Computed values

formula & case & functional & remark & binding energy of F relative to a free F atom (positive if bound), Fermi level at the VBM of amorphous InGaZnO$_{4}$ [eV] & binding energy of F relative to a free F atom (positive if bound), Fermi level at midgap of amorphous InGaZnO$_{4}$ [eV] \\
\hline
an O vacancy with added F near the interface of amorphous SiO2 on amorphous InGaZnO4 & 3.1 Å into the amorphous InGaZnO4 from interface 2 & HISS & one site in one model; a lower structure may be missing; not checked against measurements & 2.69 & 4.46 \\